{"formula": "F/Al(100) at a coverage of 3.1 atoms/nm²", "case": "recoil ejection of AlF from the surface, T = 0 K, supercell area 1.27 nm², outward normal recoil of the whole AlF species, with its Al atom 1.62 Å deeper than the topmost atom and 3 Al–F bonds to the surface", "xc": "r²SCAN molecular dynamics", "remark": "this method missed its lab check on differences between elements' cohesive energies; the threshold for a recoil of one of its atoms alone could be quite different", "threshold recoil energy (at which the Al leaves as AlF3) [eV]": 8.44}
{"formula": "a-SiO2 with surface Si–CH3 groups (4.1 nm⁻²)", "case": "recoil ejection of Si from the surface, Si sitting 5.60 Å below the top atom, 4-fold coordinated to substrate O, kicked straight out along the normal, lateral cell area 1.45 nm², 0 K", "xc": "r²SCAN molecular dynamics", "remark": "not checked against measurements; it probably has to squeeze past another atom; a learned potential made the glass", "threshold recoil energy [eV]": 27.5, "ratio of the threshold recoil energy to the frozen-atom removal energy": 1.29}
{"formula": "reconstructed OH-terminated amorphous Al2O3 surface with 3.6 HF/nm² added", "case": "recoil ejection of AlF from the surface, whole AlF group kicked away from the surface along its normal, ligands shared with neighbours included, 5 Al-O and 1 F-Al surface bonds, Al 3.63 Å below the topmost atom, 1.11 nm² slab cell at 0 K", "xc": "r²SCAN molecular dynamics", "remark": "not checked against measurements; it passes close to another atom; a learned potential made the glass; the threshold for a recoil of one of its atoms alone could be quite different", "threshold recoil energy (at which the Al leaves as AlF(OH)) [eV]": 24.3}
{"formula": "non-crystalline HfO2 bearing 6.7 OH nm⁻², then with Cl in place of OH at 6.7 nm⁻²", "case": "recoil ejection of HfCl from the surface, outward-normal kick to the whole HfCl group incl. shared ligands, 3 Hf-O, 3 Hf-Cl and 1 Cl-Hf bonds to the surface, Hf 3.66 Å below the highest atom, 1.19 nm² cell, 0 K", "xc": "r²SCAN molecular dynamics", "remark": "not checked against measurements; may be off, as the trajectory didn't conserve energy well; it passes close to another atom; a learned potential made the glass; the threshold for a recoil of one of its atoms alone could be quite different", "threshold recoil energy (at which the Hf leaves as HfCl4) [eV]": 15.2}
{"formula": "(100) surface of TiN, initially bare, where 11.2 N per nm² are each replaced by 2 O", "case": "recoil ejection of Ti from the surface, Ti sitting 0.44 Å below the top atom, 5-fold coordinated to substrate O, kicked straight out along the normal, lateral cell area 0.71 nm², 0 K", "xc": "r²SCAN molecular dynamics", "remark": "not checked against measurements; the free atom's calculated spin isn't the real one's", "threshold recoil energy [eV]": 11.3, "ratio of the threshold recoil energy to the frozen-atom removal energy": 0.87}
{"formula": "initially bare MgO(100), then modified (O replaced by 2 F: 2.8 per nm²)", "case": "recoil ejection of MgF4 from the surface, kick along the outward normal to the group MgF4 as a whole with ligands that it shared with its neighbours, which has 4 F-Mg bonds to the surface and whose Mg is outermost, 1.41 nm² cell at 0 K", "xc": "r²SCAN molecular dynamics", "remark": "not checked against measurements; the fragment may still share charge with the slab where its flight was stopped; the threshold for a recoil of one of its atoms alone could be quite different", "threshold recoil energy [eV]": 17.0, "ratio of the threshold recoil energy to the frozen-atom removal energy": 1.03}
{"formula": "N/Mo(110) at a coverage of 1.2 atoms/nm²", "case": "recoil ejection of MoN from the surface, kick along the outward normal to the group MoN as a whole with ligands that it shared with its neighbours, which has 10 Mo-Mo and 3 N-Mo bonds to the surface and whose Mo lies 1.10 Å below the highest atom, 0.84 nm² cell at 0 K", "xc": "r²SCAN molecular dynamics", "remark": "this method missed its lab check on differences between elements' cohesive energies; the threshold for a recoil of one of its atoms alone could be quite different", "threshold recoil energy (at which the Mo leaves as Mo) [eV]": 9.08}
{"formula": "H/W(110) at a coverage of 7.1 atoms/nm²", "case": "recoil ejection of WH from the surface, whole-group outward normal kick of WH (shared ligands counted), surface bonds 10 W-W + 2 W-H + 2 H-W, W depth 1.07 Å below the highest atom, 0.85 nm² cell at 0 K", "xc": "r²SCAN molecular dynamics", "remark": "this method missed its lab check on differences between elements' cohesive energies; it probably has to squeeze past another atom", "threshold recoil energy (at which the W leaves as W) [eV]": 10.9}